Calculated properties

| Crystal | Case | Functional | Remark | Back-bond scission count per cell |
|---|---|---|---|---|
| initially bare W(110), after adsorbing 14.2 Cl per nm² | 0.85 nm² cell | r²SCAN+rVV10 | a rebuilt layer, which a real surface needn't reach | 6 |